With r2SCAN, we obtain for LaYTl2Te2S2 (P2/m) a ΔEf of -1.5 eV atom⁻¹.
With LDA, we obtain for Ag2HgGeS2Te2 (C2) (-4.5% uniaxial strain parallel to [010]) an atomic volume of 25 A^3/atom.
With HSEsol, we obtain for intermetallic RuIn2 (Fddd) (3 GPa) an atomic volume of 17 A^3/atom.
Calculations on VFe3Se4 (vanadium iron selenide) (P-43m) with mBEEF (remark: doubtful) yield a total magnetic moment per atom of 1.1 μB per atom.